Calculated properties

crystal	space group	case	functional	result	measured
brannerite-type ZnV2O6	-	-	r²SCAN	density 4.36 g/cm³; energy above competing phases 1 meV/atom; cohesive energy 5.43 eV/atom	ZnV2O6 (C2): density = 4350 kg/m³, or 4.35 g/cm³
Cr1 F6 Mo1	P321, no. 150	-	r²SCAN+U	density 4.18 g/cm³; energy above competing phases 59 meV/atom	-
B1 Pd6 Tl2	Fm-3m, no. 225	-	GGA-PBE	density 12.15 g/cm³; energy above competing phases -43 meV/atom; cohesive energy 3.90 eV/atom; states at Fermi level 0.45 per eV per atom	-
C1 Gd2 Te1	P63/mmc, no. 194	-	r²SCAN	density 8.12 g/cm³; energy above competing phases -13 meV/atom; cohesive energy 5.48 eV/atom; states at Fermi level 0.13 per eV per atom	-
Bi7 F5 O6 S2	Cm, no. 8	-	r²SCAN+rVV10	density 8.75 g/cm³; cohesive energy 3.97 eV/atom	-
Cl2 H1 Lu1 O1	P-1, no. 2	-	r²SCAN+D4	density 4.28 g/cm³	-
HfBeSi	P63/mmc	-	GGA-PBE	density 8.43 g/cm³; energy above competing phases -85 meV/atom; cohesive energy 5.55 eV/atom; states at Fermi level 0.13 per eV per atom	-
Co1 Ni1	Pnma, no. 62	-	GGA-PBE	density 8.96 g/cm³; energy above competing phases 7 meV/atom; cohesive energy 4.90 eV/atom; states at Fermi level 1.07 per eV per atom	-
Co1 O1	C2/m, no. 12	-	r²SCAN+U	density 6.42 g/cm³	Co1 O1 (halite, Fm-3m): density = 6.45 g/cm³ (calculated from molar volume)
H3 Li1 Mg1	R-3, no. 148	-	r²SCAN	density 1.19 g/cm³; energy above competing phases 19 meV/atom; cohesive energy 2.39 eV/atom	-
β-Cu2HgI4	-	-	r²SCAN+rVV10	density 6.17 g/cm³; energy above competing phases 5 meV/atom; cohesive energy 2.36 eV/atom	density = 6.009 g/cm³
NiSO4·H2O	C2/c	-	r²SCAN+rVV10	density 3.43 g/cm³; energy above competing phases -42 meV/atom; cohesive energy 4.36 eV/atom	density = 3.357 g/cm³ (monoclinic, 293 K, X-ray density, powder X-ray diffraction)
Co2 H6 Ta1 Zr1	Amm2, no. 38	-	r²SCAN	density 8.85 g/cm³; energy above competing phases 15 meV/atom; cohesive energy 3.97 eV/atom; states at Fermi level 0.23 per eV per atom	-
Eu1 Ge2 Pt4	Cmmm, no. 65	-	r²SCAN	density 14.32 g/cm³; cohesive energy 5.32 eV/atom; states at Fermi level 0.70 per eV per atom	-
Al5 Ta2 W8	Cmmm, no. 65	no spin	GGA-PBE	density 13.84 g/cm³; cohesive energy 6.79 eV/atom; states at Fermi level 0.69 per eV per atom	-
Co1 O6 Ta2	Fddd, no. 70	-	r²SCAN+U	density 7.56 g/cm³; energy above competing phases 35 meV/atom	-